Task: estimate the r2SCAN+rVV10 result for a single Na adatom on Rh(100) (remark: the program warned about an electronic state).
Answer: distance to the nearest Rh atom (at its lowest site) 3.04 Å, height above the clean surface's outermost atom (at its lowest site) 2.37 Å, Bader charge (at its lowest site) 0.84 e and magnitude of its Hirshfeld spin moment (at its lowest site) 0.00 μB